Computed values

Crystal, Case, Theory, Remark, Electric quadrupole coupling constant C_Q of the O-17 nucleus [MHz]
amorphous InGaZnO4, "O atom (bonded to 2 In, 1 Ga and 1 Zn; 3.61 Å from the defect) at an O vacancy holding one H (charge +1; as H on metal; the missing O was bonded to 3 In and 1 Ga; nearest metals Ga at 1.9 Å, In at 2.2 Å, In at 2.4 Å, In at 2.6 Å and Ga at 3.6 Å)", HSE06 on r²SCAN geometries, such values missed their lab check; a learned potential made the glass, 4.10